| Formula | Symmetry | Functional | Result |
|---|---|---|---|
| barium tritelluride (BaTe3) | P-421m, no. 113 | r2SCAN+rVV10 | volume 35 Å³ per atom |
| LaReO4(CO3) | P21, no. 4 | HSE06 | theoretical least direct gap 4.82 eV |
| germanium arsenide (GeAs) | R3m, no. 160 | r2SCAN | magnetic moment 0.0 μB per atom |
| bismuth niobium oxide BiNb3O10 | P-1, no. 2 | r2SCAN | volume 12 Å³ per atom |
| ordered Mg0.125Cd0.875Te0.0625S0.9375 | P4/mmm, no. 123 | r2SCAN | theoretical band gap 0.2 eV |
| ordered Ca2Mg1.5Cd1.5AgAs4 | P3m1, no. 156 | r2SCAN | formation energy -0.8 eV per atom |
| sodium bismuth sulfide (NaBiS2) | C2/c, no. 15 | HSE06 with spin-orbit coupling | excess of the least direct gap over the band gap by HSE06 with spin-orbit coupling 0.12 eV; narrowing of HSE06's band gap by spin-orbit coupling 0.78 eV |
| Ca2Pt intermetallic | I4/mcm, no. 140 | r2SCAN+rVV10 | formation energy -0.7 eV per atom |